Simulation summary

formula, symmetry, functional, transverse wave speed c_T in a polycrystalline solid [km s⁻¹], Debye temperature derived from elastic moduli [K]
monoclinic Nb4P4SSe3, "C2, #5", SevenNet-0 (machine-learned potential), 2.572, 329.1
Cs3BiAs2F18, P-3, PET-MAD-S 1.6 (machine-learned potential), 1.373, 174.5
CaAlGa3O7, P1, MACE-MPA-0+D3(BJ) (machine-learned potential), 3.044, 427.7
trigonal AsO6PbSb, "P312, #149", SevenNet-l3i5 (machine-learned potential), 2.635, 361.5
monoclinic GeLa4Li4Si5, "Cm, #8", PET-MAD-S 1.6 (machine-learned potential), 3.018, 359.3
La4Al3GaO12, R-3, MACE-MPA-0 (machine-learned potential), 3.859, 568.4
rhombohedral Li3NbS3Te, "R3m, #160", PET-OMAD-S (machine-learned potential), 1.465, 159.0
orthorhombic Ge3Si2Sn, "Pmn21, #31", DFT-PBE, 3.204, 363.4
rhombohedral GeHfO6Zn2, "R3, #146", MACE-MPA-0+D3(BJ) (machine-learned potential), 3.462, 522.2
orthorhombic Al4Nb3O16Ta, "Immm, #71", MACE-MPA-0 (machine-learned potential), 4.388, 661.0
orthorhombic BiCa4OSb, "Cmcm, #63", SevenNet-0 (machine-learned potential), 2.109, 234.9
cubic BiLa4Pt4Sb3, "P-43m, #215", DFT (r2SCAN), 1.741, 194.4
Al4MgZnO8, F-43m, PBE+D3, 4.848, 754.3
Sn4Se7S, R3m, DFT-PBE, 1.926, 210.2
monoclinic AgCu2Rh, "P2/m, #10", PET-OMat-S (machine-learned potential), 2.188, 303.9
orthorhombic As4Ni8TiZr, "Cmmm, #65", PET-OMat-S (machine-learned potential), 2.710, 383.9